Computed values

- LaAu₅ (F4̄3m, no. 216): OFR2 heat of formation -0.52 eV atom⁻¹
- PdCu4 (Immm): DFT-PBEsol heat of formation -0.05 eV atom⁻¹
- TiRh₄In₃ (I4/mmm, no. 139): MACE-MPA-0 (machine-learned potential) (remark: doubtful: it relaxed to a cell whose proportions differ from the given one's by over 8%) frequency of the lowest Γ-point optical mode (negative values denote imaginary frequencies) 94.83 cm⁻¹
- CaCo₃V₄O₁₂ (Im3̄, no. 204): DFT-r2SCAN (remark: doubtful: the cells may be in different spin or electronic states, so their differences needn't come from the stated change) density of states within about 0.4 eV of the Fermi energy 0.492 states/eV per atom, near-E_F spin polarization 75.56 %
- TiMo3Se2Te6 (P3m1): DFT-HSE06 density of states within about 0.4 eV of the Fermi energy 0.114 states/eV per atom
- In₂MnZnF₆ (Fm3̄m, no. 225), -2% uniaxial strain along [110]: DFT-r2SCAN computed band-gap energy 2.47 eV
- Y6IrO12 (R-3), +3% uniaxial strain along [0001]: DFT-PBEsol maximum local spin moment 1.551 Bohr magnetons, strain-induced change in total energy 6.527 meV per atom, uniaxial normal stress (compression negative) 5.226 GPa
- Hg2Cd3S3Te2 (R3m): DFT-r2SCAN crystal density 6.176 g/cm3, mean distance to the closest neighbouring atom 2.605 Å, lattice parameter a 4.354 Å, cell length c 53.54 Å, avg. NN distance at the Hg site (4 neighbors) 2.700 Å